First-principles data

| Compound | Space group | System | Method | Result |
|---|---|---|---|---|
| gallium aluminum arsenide (Ga2AlAs3) | No. 4 | neutral V_As (next to 1 Al and 3 Ga), 72-atom cell, from the pure elements | PET-OMAD-S (machine-learned potential) | ΔEf 3.06 eV |
| Sc2Se2Te | Immm | - | r2SCAN meta-GGA | enthalpy of formation -1.78 eV atom⁻¹ |